Calculated properties

formula, system, functional, remark, result
Rh deposition on an Rh(111) substrate by thermal ALD with sequential exposures to Rh(CH2CHCH2)3 and then O2, "doses: 10 Pa for 2 s then 100 Pa for 10 s, with 5 s purges", a mean-field microkinetic model on optB88-vdW//rev-vdW-DF2 (worse than guessing on published processes), "this model missed its lab check; depends on steps whose barriers are unknown; the model has no sink for the precursor's carbon, so any that stays limits growth", lowest temperature of the ALD window (scanned from 50 to 400 °C) 150 °C
"Ru(0001) surface under thermal ALD of Ru with RuH2(PF3)4, O2 and NH3 supplied in turn", "doses: 10 Pa for 2 s then 100 Pa for 10 s then 100 Pa for 10 s, with 5 s purges", a mean-field microkinetic model on optB88-vdW//rev-vdW-DF2 (worse than guessing on published processes), "this model missed its lab check; near this end, growth that counts as self-limited may still rise with the dose", lowest temperature of the ALD window (scanned from 50 to 400 °C) 150 °C; highest temperature of the ALD window (scanned from 50 to 400 °C) 250 °C